DFT results

## HgBrF (space group #129)
r2SCAN+rVV10 results
magnetic moment per atom: 0.00 μB per atom

## Cs4Mg4Pb3 (space group #139)
r²SCAN results
magnetic moment per atom: 0.00 μB per atom

## LiAl(CN2)2 (space group #12)
HSE06 results
magnetic moment per atom: 0.00 μB per atom

## Zn2SiTe4 (space group #82)
HSEsol results
magnetic moment per atom: 0.00 μB per atom

## K2O (space group I4/mmm)
HSE06 results
magnetic moment per atom: 0.00 μB per atom

## Mn4PdPt (space group #123)
r²SCAN results
magnetic moment per atom: 0.00 μB per atom

## BaMg5P4 (space group P-3m1)
r²SCAN results
magnetic moment per atom: 0.00 μB per atom

## Na3BO3 (space group #14)
r²SCAN results
magnetic moment per atom: 0.00 μB per atom

## Mn8Ni6Ge3 (space group Pm-3m)
r²SCAN results
magnetic moment per atom: 0.00 μB per atom

## PdBr4 (space group #13)
rev-vdW-DF2 results
magnetic moment per atom: 0.00 μB per atom

## Cr2BC (space group #63)
r²SCAN results
magnetic moment per atom: 0.32 μB per atom

## beta-BiI
r2SCAN+D3 results
magnetic moment per atom: 0.00 μB per atom